r2SCAN+rVV10 on rescaled r2SCAN geometries predicts that Ar at a vacancy trap on the Si sublattice of titanium disilicide [Fddd, no. 70] (remark: not checked against measurements; the small cell strains the interstitial, raising its energy) has a log₁₀ cv for 50% Ar trapping at 100 °C (cv in vacancies per host atom) of -64.4, a log₁₀ cv for 50% Ar trapping at 400 °C (cv in vacancies per host atom) of -35.8 and a log₁₀ cv for 50% Ar trapping at 800 °C (cv in vacancies per host atom) of -22.5.

r²SCAN predicts that Ar at a vacancy trap on the N sublattice of dititanium nitride [P4_2/mnm, no. 136] (remark: not checked against measurements) has a log₁₀ cv for 50% Ar trapping at 100 °C (cv in vacancies per host atom) of -14.6, a log₁₀ cv for 50% Ar trapping at 400 °C (cv in vacancies per host atom) of -8.0 and a log₁₀ cv for 50% Ar trapping at 800 °C (cv in vacancies per host atom) of -4.8.

r²SCAN gives Ar at a vacancy trap on the Si sublattice of cobalt disilicide [Fm-3m, no. 225] (remark: not checked against measurements) a log₁₀ cv for 50% Ar trapping at 100 °C (cv in vacancies per host atom) of -28.6, a log₁₀ cv for 50% Ar trapping at 400 °C (cv in vacancies per host atom) of -15.7 and a log₁₀ cv for 50% Ar trapping at 800 °C (cv in vacancies per host atom) of -9.8.